r2SCAN + harmonic transition-state theory gives chlorine hopping between interstitial positions in hafnium(III) nitride (#225) (resting configuration: Cl substitutes for N and expels it, in Cl2 gas at 1 bar, ideal dilute solution without compound formation) (remark: not checked against measurements; the small cell strains the interstitial, raising its energy; the small cell strains the saddle, raising its energy) a base-10 logarithm of the permeability in atoms per meter per second at 100 °C of -109.8, a base-10 logarithm of the permeability in atoms per meter per second at 400 °C of -53.1 and a base-10 logarithm of the permeability in atoms per meter per second at 800 °C of -26.8.
RPBE + harmonic transition-state theory on rescaled r2SCAN geometries and vibrations gives nitrogen hopping between interstitial positions in tungsten monocarbide (#187) (N on the C site with that C atom displaced, fastest direction (nearly isotropic), 1 bar each of NH3 and H2, dilute limit, no compound formation) (remark: not checked against measurements; a lower path may have been missed) a base-10 logarithm of the permeability in atoms per meter per second at 100 °C of -71.6, a base-10 logarithm of the permeability in atoms per meter per second at 400 °C of -28.9 and a base-10 logarithm of the permeability in atoms per meter per second at 800 °C of -8.8.
r2SCAN + harmonic transition-state theory gives sulfur hopping between interstitial positions in titanium(IV) carbide (#225) (resting configuration: S substitutes for C and expels it, in S2 gas at 1 bar, ideal dilute solution without compound formation) (remark: not checked against measurements; the lowest interstitial has a host atom off its site, which may take a high barrier to reach; in the undisturbed crystal it would dissolve less, bind to vacancies much more strongly and perhaps move faster; a lower path may have been missed; reaching this path from the most stable site may cost more) a base-10 logarithm of the permeability in atoms per meter per second at 100 °C of -92.3, a base-10 logarithm of the permeability in atoms per meter per second at 400 °C of -43.4 and a base-10 logarithm of the permeability in atoms per meter per second at 800 °C of -20.6.
r2SCAN+rVV10 + harmonic transition-state theory on rescaled r2SCAN geometries and vibrations predicts that nitrogen hopping between interstitial positions in trinickel aluminide (#221) (N2 atmosphere at 1 bar, treated as a dilute solid solution with no compound precipitation) (remark: not checked against measurements; run without spin, though r2SCAN would give the crystal moments) has a base-10 logarithm of the permeability in atoms per meter per second at 400 °C of 3.7 and a base-10 logarithm of the permeability in atoms per meter per second at 800 °C of 9.3.
r2SCAN + harmonic transition-state theory predicts that boron hopping between interstitial positions in vanadium disilicide (#180) (B2H6/H2 atmosphere with 1 bar of each gas, along the fastest direction [001], extrapolated from the dilute regime assuming no compound forms) (remark: not checked against measurements; reaching this path from the most stable site may cost more; beyond the dilute limit, so only a formal value) has a base-10 logarithm of the permeability in atoms per meter per second at 800 °C of 10.6.
RPBE + harmonic transition-state theory on rescaled r2SCAN geometries and vibrations predicts that carbon hopping between interstitial positions in pentatitanium trisilicide (#193) (CH4/H2 atmosphere with 1 bar of each gas, along the fastest direction [001], extrapolated from the dilute regime assuming no compound forms) (remark: not checked against measurements; a lower path may have been missed; beyond the dilute limit, so only a formal value) has a base-10 logarithm of the permeability in atoms per meter per second at 100 °C of -6.9, a base-10 logarithm of the permeability in atoms per meter per second at 400 °C of 8.2 and a base-10 logarithm of the permeability in atoms per meter per second at 800 °C of 15.5.
r2SCAN+rVV10 + harmonic transition-state theory on rescaled r2SCAN geometries and vibrations predicts that boron hopping between interstitial positions in zirconium (#194) (in the (001) plane, along the fastest direction, B2H6 and H2 at 1 bar each, hypothetical dilute solid solution with no compound phases) (remark: the same calculation in r2SCAN missed its lab check on diffusivities; beyond the dilute limit, so only a formal value) has a base-10 logarithm of the permeability in atoms per meter per second at 100 °C of 18.2, a base-10 logarithm of the permeability in atoms per meter per second at 400 °C of 22.7 and a base-10 logarithm of the permeability in atoms per meter per second at 800 °C of 24.9.
RPBE + harmonic transition-state theory on rescaled r2SCAN geometries and vibrations predicts that hydrogen hopping between interstitial positions in titanium carbosilicide (#194) (tunneling neglected, fastest direction, which lies in the (001) plane, at 1 bar H2, assuming a dilute solution and no compound formation) (remark: not checked against measurements) has a base-10 logarithm of the permeability in atoms per meter per second at 100 °C of 7.6, a base-10 logarithm of the permeability in atoms per meter per second at 400 °C of 12.7 and a base-10 logarithm of the permeability in atoms per meter per second at 800 °C of 15.1.
PBEsol + harmonic transition-state theory on rescaled r2SCAN geometries and vibrations gives chlorine hopping between interstitial positions in hafnium(IV) carbide (#225) (resting configuration: Cl substitutes for C and expels it, in Cl2 gas at 1 bar, ideal dilute solution without compound formation) (remark: not checked against measurements; a lower path may have been missed) a base-10 logarithm of the permeability in atoms per meter per second at 100 °C of -110.0, a base-10 logarithm of the permeability in atoms per meter per second at 400 °C of -53.2 and a base-10 logarithm of the permeability in atoms per meter per second at 800 °C of -26.8.
r2SCAN + harmonic transition-state theory gives nitrogen hopping between interstitial positions in ruthenia (#136) (N replacing O at rest, the O atom kicked out, gas reference NH3 and H2 at 1 bar each, dilute, no compounds formed) (remark: not checked against measurements; run without spin, though r2SCAN would give the crystal moments) a base-10 logarithm of the permeability in atoms per meter per second at 100 °C of -56.7, a base-10 logarithm of the permeability in atoms per meter per second at 400 °C of -20.7 and a base-10 logarithm of the permeability in atoms per meter per second at 800 °C of -3.7.
r2SCAN+rVV10 + harmonic transition-state theory on rescaled r2SCAN geometries and vibrations predicts that B migration by the interstitial mechanism in V2N (P-31m) (in the fastest direction, within the (001) plane, under 1 bar each of B2H6 and H2, as if the solution stayed dilute and no compound formed) (remark: not checked against measurements; the lowest interstitial has a host atom off its site, which may take a high barrier to reach; in the undisturbed crystal it would dissolve less, bind to vacancies more strongly and perhaps move faster; one saddle of the network is mostly a move of host atoms, with an assumed prefactor; beyond the dilute limit, so only a formal value) has a base-10 logarithm of the permeability in atoms per meter per second at 100 °C of -11.4, a base-10 logarithm of the permeability in atoms per meter per second at 400 °C of 5.9 and a base-10 logarithm of the permeability in atoms per meter per second at 800 °C of 14.0.
r2SCAN+rVV10 + harmonic transition-state theory on rescaled r2SCAN geometries and vibrations gives Ar migration by the interstitial mechanism in MoN (Pnma) (at rest Ar takes a site of N and pushes that atom out, in the fastest direction, along [010], under 1 bar of Ar, as if the solution stayed dilute and no compound formed) (remark: not checked against measurements; the defect's cell may have distorted, which slightly raises its energy; the small cell strains the interstitial, raising its energy; the barrier along one axis is at rougher settings; one hop wasn't confirmed by a DFT saddle, so a barrier may be higher) a base-10 logarithm of the permeability in atoms per meter per second at 100 °C of -187.7, a base-10 logarithm of the permeability in atoms per meter per second at 400 °C of -97.6 and a base-10 logarithm of the permeability in atoms per meter per second at 800 °C of -55.8.
r2SCAN + harmonic transition-state theory gives S migration by the interstitial mechanism in CoSi (P213) (under 1 bar of S2, as if the solution stayed dilute and no compound formed) (remark: not checked against measurements; the small cell strains the interstitial, raising its energy; the small cell strains the saddle, raising its energy) a base-10 logarithm of the permeability in atoms per meter per second at 100 °C of -76.5, a base-10 logarithm of the permeability in atoms per meter per second at 400 °C of -35.2 and a base-10 logarithm of the permeability in atoms per meter per second at 800 °C of -16.0.
r2SCAN+rVV10 + harmonic transition-state theory on rescaled r2SCAN geometries and vibrations gives sulfur hopping between interstitial positions in Al3Ni2 (#164) (S replacing Ni at rest, the Ni atom expelled, fastest in-plane direction of (001), 1 bar H2S + 1 bar H2, ideal dilute solution, no compound phase) (remark: not checked against measurements; the lowest interstitial has a host atom off its site, which may take a high barrier to reach; in the undisturbed crystal it would dissolve less, bind to vacancies more strongly and perhaps move faster; one saddle of the network is mostly a move of host atoms, with an assumed prefactor; reaching this path from the most stable site may cost more) a base-10 logarithm of the permeability in atoms per meter per second at 100 °C of -7.9, a base-10 logarithm of the permeability in atoms per meter per second at 400 °C of 4.5 and a base-10 logarithm of the permeability in atoms per meter per second at 800 °C of 10.4.
r2SCAN+rVV10 + harmonic transition-state theory on rescaled r2SCAN geometries and vibrations gives phosphorus hopping between interstitial positions in elemental tantalum (#229) (in 1 bar PH3 + 1 bar H2, dilute limit assumed, compound phases excluded) (remark: not checked against measurements; beyond the dilute limit, so only a formal value) a base-10 logarithm of the permeability in atoms per meter per second at 100 °C of 11.2, a base-10 logarithm of the permeability in atoms per meter per second at 400 °C of 16.7 and a base-10 logarithm of the permeability in atoms per meter per second at 800 °C of 19.4.
RPBE + harmonic transition-state theory on rescaled r2SCAN geometries and vibrations gives fluorine hopping between interstitial positions in molybdenum monophosphide (#187) (along the fastest direction [001], p(F2) = 1 bar, assuming a dilute solution and no compound formation) (remark: not checked against measurements) a base-10 logarithm of the permeability in atoms per meter per second at 100 °C of -30.0, a base-10 logarithm of the permeability in atoms per meter per second at 400 °C of -8.4 and a base-10 logarithm of the permeability in atoms per meter per second at 800 °C of 1.7.
r2SCAN + harmonic transition-state theory gives oxygen hopping between interstitial positions in zirconium(IV) carbide (#225) (resting configuration: O substitutes for C and expels it, in O2 gas at 1 bar, ideal dilute solution without compound formation) (remark: not checked against measurements; reaching this path from the most stable site may cost more; beyond the dilute limit, so only a formal value) a base-10 logarithm of the permeability in atoms per meter per second at 100 °C of 4.5, a base-10 logarithm of the permeability in atoms per meter per second at 400 °C of 10.5 and a base-10 logarithm of the permeability in atoms per meter per second at 800 °C of 13.4.